## Si(110) at 1 ML H coverage (one H on every top-layer Si), reaction MoCl5 → MoCl4* + Cl* (opening one of the surface's Si-Si bonds), supercell area of 1.25 nm²
r²SCAN+rVV10 results
remark: not checked against measurements; other bonds change too
reaction energy to the adsorbed products, relative to the separated reactants: 0.09 eV

## hydroxylated monoclinic ZrO2(-111), with 4.5 bridging OH per nm², carrying the product of O-H* + MoCp2H2 → O-MoH2(C5H5)* + CpH, reaction MoH2(C5H5)* + H2 → MoH3* + CpH, supercell area of 1.33 nm²
optB88-vdW//r²SCAN+rVV10 results
remark: not checked against measurements
reaction energy to the adsorbed products, relative to the separated reactants: 0.17 eV
net reaction energy with reactants and products at infinite separation: 1.71 eV
energy cost of desorbing the volatile by-product: 1.53 eV

## AlN(0001), with NH2 on three in four of the top Al atoms and NH3 on the rest, carrying the product of N-H* + MoOCl4 → N-MoOCl3* + HCl, reaction MoOCl3* + H2 → MoHOCl2* + HCl, 1.00 nm² cell
r²SCAN+rVV10 results
remark: not checked against measurements; the polar slab has an unscreened field; the precursor's own reaction is doubtful
reaction energy to the adsorbed products, relative to the separated reactants: 0.44 eV
net reaction energy with reactants and products at infinite separation: 0.88 eV
energy cost of desorbing the volatile by-product: 0.44 eV

## a-HfO2 with an OH site density of 6.7 sites/nm², reaction O-H* + HfCpCl3 → O-Hf(C5H5)Cl2* + HCl (HfCpCl3 = trichloro(cyclopentadienyl)hafnium) at a full inhibitor layer of aniline (bound by aniline + OH* → C6H6N* + H2O; 4.2 per nm²), less one molecule per cell,, supercell area of 1.19 nm²
ωB97M-V//r²SCAN+rVV10 results
remark: not checked against measurements; one patch of a glass that a learned potential made; other bonds change too
net reaction energy with reactants and products at infinite separation: 0.19 eV

## bare Ru(0001) surface, reaction [C12H28NSi]* + HfCl4 → Cl* + [C12H28NSi]HfCl3* at a full inhibitor layer of (dimethylamino)dimethyl(octyl)silane (bound by SiMe2(nOct)(NMe2) → SiC12H28N* + ½ H2; 1.9 per nm²), supercell area of 1.57 nm²
optB88-vdW//r²SCAN+rVV10 results
remark: not checked against measurements
reaction energy to the adsorbed products, relative to the separated reactants: 0.09 eV

## amorphous MoO3 with 4.1 OH per nm² (a model of molybdenum's native oxide), carrying the product of O-H* + MoOF4 → O-MoOF3* + HF, reaction MoOF3* + H2 → MoHOF2* + HF, 1.46 nm² cell
HSE06-D3(BJ)//r²SCAN+rVV10 results
remark: not checked against measurements; one patch of a glass that a learned potential made; the precursor's own reaction is doubtful
net reaction energy with reactants and products at infinite separation: 0.76 eV

## amorphous Si3N4 with 4.3 × 10¹⁴ F/cm² and 4.3 × 10¹⁴ NH/cm², reaction N-H* + Hf(OtBu)4 → N-Hf(OtBu)3* + tBuOH (Hf(OtBu)4 = tetrakis(tert-butoxo)hafnium), supercell area of 1.16 nm²
HSE06-D3(BJ)//r²SCAN+rVV10 results
remark: not checked against measurements; its edge-sharing tetrahedra may be unusually reactive; one patch of a glass that a learned potential made; the slab has a lower form
reaction energy to the adsorbed products, relative to the separated reactants: -1.37 eV
net reaction energy with reactants and products at infinite separation: -0.63 eV
energy cost of desorbing the volatile by-product: 0.74 eV

## a-SiO2 with an OH site density of 4.1 sites/nm², reaction O-H* + Ta(NtBu)(NMe2)3 → O-Ta(NtBu)(NMe2)2* + HNMe2 (Ta(NtBu)(NMe2)3 = (tert-butylimido)tris(dimethylamido)tantalum) at a full inhibitor layer of (dimethylamino)trimethylsilane (bound by SiMe3(NMe2) + H* → SiC3H9* + C2H7N; 2.8 per nm²), supercell area of 1.45 nm²
optB88-vdW//r²SCAN+rVV10 results
remark: not checked against measurements; one patch of a glass that a learned potential made; the slab has a lower form
reaction energy to the adsorbed products, relative to the separated reactants: 0.31 eV
net reaction energy with reactants and products at infinite separation: 0.64 eV

## bare Cu(111) surface, reaction Ta(NtBu)(NMe2)3 → C10H26N4Ta* + H* (by C-H scission; Ta(NtBu)(NMe2)3 = (tert-butylimido)tris(dimethylamido)tantalum), supercell area of 1.48 nm²
RPBE//r²SCAN+rVV10 results
remark: not checked against measurements
E(adsorbed products) − E(separated reactants), with the surface annealed: 2.18 eV

## TiN (100), bare, reaction Si2Cl6 → SiCl3* + SiCl3* at a full inhibitor layer of aniline (bound by aniline → C6H6N* + ½ H2; 4.5 per nm²), supercell area of 1.78 nm²
optB88-vdW//r²SCAN+rVV10 results
remark: not checked against measurements; a product has no bond to the surface, and might desorb; other bonds change too; the inhibitors move aside, over an unknown barrier
reaction energy to the adsorbed products, relative to the separated reactants: 2.13 eV

## bare WC(0001), ending in W, reaction MoO2Cl2 → MoO2Cl* + Cl* at a full inhibitor layer of aniline (bound by aniline → C6H6N* + ½ H2; 3.4 per nm²), less one molecule per cell,, 0.88 nm² cell
r²SCAN+rVV10 results
remark: not checked against measurements; the layer has a lower form
reaction energy to the adsorbed products, relative to the separated reactants: -5.03 eV

## W(110)-(2×1)-O (0.5 ML, threefold hollow sites), reaction RuCp2 → C10H9Ru* + H* (by C-H scission, on the surface's metal atoms; RuCp2 = bis(cyclopentadienyl)ruthenium), supercell area of 1.13 nm²
r²SCAN+rVV10 results
remark: not checked against measurements
reaction energy to the adsorbed products, relative to the separated reactants: -1.14 eV

## bare cubic-phase TaN(100) with a distortion, reaction HfCpCl3 → C5H4Cl3Hf* + H* (by C-H scission, on the surface's metal atoms; HfCpCl3 = trichloro(cyclopentadienyl)hafnium), supercell area of 1.54 nm²
rev-vdW-DF2//r²SCAN+rVV10 results
remark: not checked against measurements; a structure isn't fully relaxed; its electronic state is in doubt; the ideal slab's distortion is peculiar to this cell
reaction energy to the adsorbed products, relative to the separated reactants: -3.48 eV

## bare Pt(111) surface, reaction MoO2Cl2 → MoO2Cl* + Cl* at a full inhibitor layer of butylphosphonic acid (bound by BuPO3H2 → PC4H10O3* + ½ H2; 4.8 per nm²), supercell area of 1.67 nm²
optB88-vdW//r²SCAN+rVV10 results
remark: not checked against measurements
reaction energy to the adsorbed products, relative to the separated reactants: 0.27 eV

## amorphous Al2O3 with 7.2 OH per nm², carrying the product of O-H* + Ru(C6H6)(chd) → O-Ru(C6H6)(chd·H)*, reaction Ru(C6H6)(chd·H)* + H2 → Ru(chd·H)(H2)* + C6H6 (with the co-reactant's H-H bond parted), 1.11 nm² cell
ωB97M-V//r²SCAN+rVV10 results
remark: not checked against measurements; one patch of a glass that a learned potential made; the slab has a lower form
net reaction energy with reactants and products at infinite separation: 0.83 eV

## hydroxylated wurtzite ZnO(0001) (5.6 bridging OH/nm²), reaction Ru(dmbd)(CO)3 → Ru(dmbd)(CO)2* + CO (Ru(dmbd)(CO)3 = tricarbonyl(2,3-dimethylbutadiene)ruthenium), supercell area of 1.08 nm²
r²SCAN+rVV10 results
remark: not checked against measurements; the polar slab has an unscreened field
reaction energy to the adsorbed products, relative to the separated reactants: 0.00 eV
net reaction energy with reactants and products at infinite separation: 0.26 eV
energy cost of desorbing the volatile by-product: 0.26 eV